{"formula": "ZnZr3", "sg": "Pmmn", "xc": "HSE", "remark": "doubtful: it includes the strain energy of another functional's geometry", "formation energy [eV/atom]": -0.06}